DFT results

tetragonal ClF4H4K (P4/nbm) was studied in HSE06, where its calculated Eg^dir equals 7.60 eV. Li3TlCl6 (C2) was studied in r2SCAN+rVV10 (remark: without LO-TO splitting), where its highest-frequency Γ mode without LO–TO splitting equals 321 cm⁻¹. Y3Ge4 (Cmcm) was studied in r²SCAN, where its volume per atom equals 22.2 Å^3/atom. α-ITe (P-1) was studied in r2SCAN+D4, where its calculated Eg^dir equals 1.00 eV. In experiments on it, the band gap is 1.3 eV (α, single crystal, electrical conductivity vs temperature).